Calculated properties

GaN covered by a-Zr0.9Zn0.1O1.9 | r²SCAN with hybrid band edges (remark: a learned potential made the glass) | valence-band offset (GaN minus Zr0.9Zn0.1O1.9) 1.062 eV
Pd3Ta on amorphous Al2O3 | r²SCAN with HSE06 band edges (remark: a learned potential made the glass; doubtful) | hole Schottky barrier 3.839 eV
crystalline MoNb/a-Al2O3, interfacial oxygen 7 nm⁻² | r²SCAN with HSE06 band edges (remark: a learned potential made the glass; doubtful) | hole Schottky barrier 3.548 eV
MoRu on amorphous SiO2 | r²SCAN with HSE06 band edges (remark: a learned potential made the glass; doubtful) | hole Schottky barrier 5.132 eV
GaN covered by a-Sr0.7Nb0.3O1.45 | r²SCAN with hybrid band edges (remark: a learned potential made the glass) | valence-band offset (GaN minus Sr0.7Nb0.3O1.45) 0.902 eV
Mo3Cu/a-SiO2 | r²SCAN with HSE06 band edges (remark: a learned potential made the glass; doubtful) | hole Schottky barrier 5.346 eV
Sr3W/a-HfO2 | r²SCAN with HSE06 band edges (remark: a learned potential made the glass; doubtful) | hole Schottky barrier 4.584 eV
crystalline NbYN2/a-Al2O3, interfacial oxygen 2 nm⁻² | r²SCAN with HSE06 band edges (remark: a learned potential made the glass; doubtful) | hole Schottky barrier 4.553 eV
Cd3Zn on amorphous Al2O3 | r²SCAN with HSE06 band edges (remark: a learned potential made the glass; doubtful) | hole Schottky barrier 4.639 eV
Ag3W/a-SiO2 | r²SCAN with HSE06 band edges (remark: a learned potential made the glass; doubtful) | hole Schottky barrier 5.283 eV
GaN covered by a-Ga0.8Sc0.2O1.09N0.27 | r²SCAN with hybrid band edges (remark: a learned potential made the glass) | valence-band offset (GaN minus Ga0.8Sc0.2O1.09N0.27) 0.408 eV
CoPd/a-Al2O3 | r²SCAN with HSE06 band edges (remark: a learned potential made the glass; doubtful) | hole Schottky barrier 3.548 eV
Zr3Si/a-Al2O3 | r²SCAN with HSE06 band edges (remark: a learned potential made the glass; doubtful) | hole Schottky barrier 4.763 eV
GaN covered by a-Zr0.6Y0.4O1.8 | r²SCAN with hybrid band edges (remark: a learned potential made the glass) | valence-band offset (GaN minus Zr0.6Y0.4O1.8) 1.151 eV
crystalline WN/a-HfSiO4, interfacial oxygen 2 nm⁻² | r²SCAN with HSE06 band edges (remark: a learned potential made the glass; doubtful) | hole Schottky barrier 4.127 eV
monolayer PbI2 contacted by Pd (110) | r²SCAN+rVV10 with HSE06 band edges (remark: the sheet didn't stay whole; this method failed a lab check: a barrier's change between two contacts, against spectra) | hole Schottky barrier 1.927 eV